With rev-vdW-DF2, we obtain for the reaction NH3* → NH2* + H* on Si-terminated C54-TiSi2(111) (remark: not checked against measurements) an energy of reaction with all species adsorbed separately of -0.34 eV.
With harmonic transition-state theory on RPBE//rev-vdW-DF2, we obtain for the bond scission step MoNF$_{5}$* → MoF$_{5}$* + N* on the Mo/N-terminated (001) facet of β-Mo$_{2}$N a log10(k$_{f}$/s⁻¹) at 200 °C of 4.0, a log10(k$_{f}$/s⁻¹) at 300 °C of 5.4, a log10(k$_{f}$/s⁻¹) at 400 °C of 6.5 and a base-10 logarithm of the per-site reverse rate constant in s⁻¹ at 300 °C and unit coverages of -8.1.
With transition-state theory on optB88-vdW//r²SCAN+rVV10 (no better than guessing on published processes), we obtain for the initial uptake of PCl3 with no inhibitor on bare Si(100), with buckled dimers (p(2×2)) versus amorphous Si2N2O with 1.7 NH2, 3.4 OH and 3.4 NH per nm² (at 10 Pa precursor) (remark: r2SCAN+rVV10 missed its lab check on sticking probabilities; first steps on ideal surfaces, not a film's selectivity; one patch of a glass that a learned potential made; the slab has a lower form; this approach missed its lab check on selectivity; uptake on Si2N2O may be too high; uptake on bare Si may be too high) a log₁₀ of the uptake rate on bare Si relative to that on Si$_{2}$N$_{2}$O (T = 400 °C) of 7.7, a log₁₀ of the uptake rate on bare Si relative to that on Si$_{2}$N$_{2}$O (T = 500 °C) of 7.3 and a log₁₀ of the uptake rate on bare Si relative to that on Si$_{2}$N$_{2}$O (T = 600 °C) of 7.0.
Calculations on gaseous Co(CO)(NO)(CNMe)⁻ (doublet, anion of: carbonyl(methyl isocyanide)(nitrosyl)cobalt) with ωB97X-D3(BJ) yield a shortest centre–ligand Co–C bond distance of 1.763 angstrom, a maximum Co–C distance (central atom to ligand) of 1.805 angstrom, a cobalt–nitrogen distance (centre to ligand) of 1.719 angstrom, an angle C-Co-C of 102 deg, a C-Co-N bond angle (min.) of 127 deg and a largest carbon–cobalt–nitrogen bond angle of 132 deg.
With PBE0-D3(BJ)//ωB97X-D3(BJ), we obtain for the gas-phase dissociation GaMe2(NCO) → GaMe2 + NCO (remark: not checked against measurements) a bond dissociation energy D_0 of 4.62 eV.
Calculations on one Ne atom in amorphous ZrO$_{2}$ network (energetically preferred site in one glass model, centered 2.18 Å from the nearest atom of the unperturbed network, closest approach Ne–O at 2.39 Å) with rev-vdW-DF2 on r²SCAN+rVV10 geometries (remark: not checked against measurements; a learned potential made the glass) yield a binding energy of the dissolved species in the host (free gas as zero, negative if bound) of 0.77 eV.
Calculations on Ti(NH)F$_{3}$(ads) → TiF$_{3}$(ads) + NH(ads) on mixed-terminated (N/Ti) TiN(100) with harmonic transition-state theory on RPBE//rev-vdW-DF2 yield a log10(k$_{f}$/s⁻¹) at 200 °C of -12.6, a log10(k$_{f}$/s⁻¹) at 300 °C of -8.0, a log10(k$_{f}$/s⁻¹) at 400 °C of -4.7 and a base-10 logarithm of the per-site reverse rate constant in s⁻¹ at 300 °C and unit coverages of 6.1.
Calculations on interstitial Ir in α-quartz SiO2 in P3221 (net spin 0 μB at charge +3 and 1 μB at charge +2, in a metastable form at charge +2) with HSE (remark: a lower electronic state was found; an unsure charge correction; such values missed their lab check) yield a lattice relaxation energy in charge state +3, starting from the relaxed structure of charge state +2 of 1.63 eV, a Huang–Rhys factor in charge state +3, starting from the geometry of charge state +2 of 72, a ħω_eff, charge state q = +3, along the +3/+2 configuration coordinate of 19 meV, a lattice relaxation energy in charge state +2, starting from the relaxed structure of charge state +3 of 1.71 eV, a Huang–Rhys factor in charge state +2, starting from the geometry of charge state +3 of 94 and a ħω_eff, charge state q = +2, along the +3/+2 configuration coordinate of 15 meV.
With HSE, we obtain for m-phase ZrO$_{2}$ (P21/c) containing magnesium at 3.12% and tungsten at 3.12% of all cations (cell and ions relaxed to zero stress, single Zr$_{30}$MgWO$_{64}$ SQS cell) (remark: not checked against measurements) a shortest pseudocubic lattice parameter of 5.141 angstrom, an intermediate pseudocubic lattice parameter of 5.182 angstrom and a longest cell edge in the pseudocubic setting of 5.320 angstrom.
With ωB97X-D3(BJ), we obtain for gaseous HfCl3(NSi2H6)⁻ (doublet, anion of: trichloro(disilylamido)hafnium) a largest chlorine–hafnium–nitrogen bond angle of 141 deg.
With r²SCAN + Boltzmann transport with a constant mean free path, we obtain for Tl$_{4}$Ba in C2/m (crystal structure from r²SCAN, cell edges b, c, a in order of increasing length) (remark: this method missed its lab check; the bands' parts of the mean Hall coefficient nearly cancel, so unequal scattering could change even its sign) a Hall carrier concentration n$_{H}$ at 295 K (from the magnitude of the mean R$_{H}$) of 1.22 ×10²² cm⁻³ and a 295 K Hall mobility per nm of MFP of 1.88 cm²/Vs.
With harmonic transition-state theory on rev-vdW-DF2, we obtain for the reaction Ru(chd)(CO)3* → Ru(chd)(CO)2* + CO* on Ru(0001) (chd: 1,3-cyclohexadiene) (remark: this method missed its lab check on barriers) a log10(k$_{f}$/s⁻¹) at 200 °C of 11.0, a log10(k$_{f}$/s⁻¹) at 300 °C of 11.4, a log10(k$_{f}$/s⁻¹) at 400 °C of 11.7, a base-10 logarithm of the per-site reverse rate constant in s⁻¹ at 300 °C and unit coverages of 5.3 and a common logarithm of the reaction probability per molecule striking the surface from the gas at 300 °C of 0.0.
With DD-RSH-CAM, we obtain for P on N's site in GaAl7N8 in Cm (an ordered alloy, on the 2a site with 3 Al + 1 Ga neighbours at a mean 1.91 Å) (remark: an unsure finite-size correction) a (6+/+) transition level above the valence band of 0.89 eV and a (6+/+) transition level below the conduction band of 5.10 eV.
With r²SCAN, we obtain for an H atom (of a hydroxyl; nearest O at 0.991 and 1.75 Å; its O has In at 2.17 Å (which has 5 O), In at 2.23 Å (6 O)) at interstitial H (charge -1; as a hydroxyl; nearest metals In at 2.6 Å, In at 2.8 Å, Ga at 2.9 Å, Ga at 3.0 Å and Ga at 3.4 Å) in a-InGaO (In:Ga = 1:2) (remark: such values missed their lab check, which had only other elements; a learned potential made the glass; metals trap two of the electrons, and in HSE06 such forms are almost never as stable as charge +1) an electric quadrupole coupling constant C_Q of the ²H nucleus of 0.219 MHz and a quadrupole asymmetry parameter η of 0.06.
Calculations on the Li–W complex (Li$_{\mathrm{Zn}}$–W$_{\mathrm{In}}$) in InGaZnO$_{4}$ (IGZO) in P2/m (ordered cation arrangement, most stable geometry at each charge q) with HSE (remark: not checked against measurements) yield a relaxation volume in charge state 0 of -5.0 Å³.
Calculations on an O atom (bonded to 3 In; 2.95 Å from the defect) at an O vacancy holding one H (charge -1; as H on metal; the missing O was bonded to 3 In; nearest metals In at 1.7 Å, In at 1.9 Å, In at 2.4 Å, Ga at 3.4 Å and In at 3.4 Å) in a-InGaO (In:Ga = 1:1) with LAK on r²SCAN geometries (remark: such values missed their lab check; a learned potential made the glass; metals trap two of the electrons, and in HSE06 such forms are almost never as stable as charge +1) yield a ¹⁷O quadrupole coupling constant (C_Q) of 3.41 MHz.